{"formula": "product complex of the gas-phase ligand exchange Sb(N(CH3)2)3 + AlH3 → SbH(N(CH3)2)2 + AlH2(N(CH3)2)", "case": "spin singlet", "xc": "ωB97X-D3(BJ)", "Sb–N distance (bond broken in the reaction) [Å]": 2.57, "MBO of the Sb–N bond that breaks in the reaction": 0.26, "Al–H distance (bond broken in the reaction) [Å]": 3.17, "MBO of the Al–H bond that breaks in the reaction": 0.00, "d(Sb–H) for the bond formed by the reaction [Å]": 1.70, "Sb-H MBO (bond formed on reaction)": 0.94}